Simulation summary

formula; symmetry; case; functional; remark; result
Gd3InO6; R-3; point defect Sn_In (site 2 of 2), on 1 of 4 sublattice sites; DFT (r2SCAN); -; "calculated widest band gap in the vicinity of the Fermi level 2.734 eV; calculated HOMO-LUMO gap 0.245 eV"
cobalt trichloride; -; sheet; hybrid DFT (HSE06); -; "calculated widest band gap in the vicinity of the Fermi level 3.563 eV; calculated HOMO-LUMO gap 3.563 eV"
davemaoite (monocalcium silicate); Pm-3m; point defect Fe_Ca, on 1 of 8 sublattice sites; LMBJ; doubtful: the cell's symmetry or starting geometry may have kept it from a lower structure; "calculated widest band gap in the vicinity of the Fermi level 3.102 eV; calculated HOMO-LUMO gap 0.000 eV"
double perovskite Cs2NaSbCl6; -; neutral point defect Li_i, cell size N_atoms = 30; AM05; doubtful; calculated widest band gap in the vicinity of the Fermi level 1.947 eV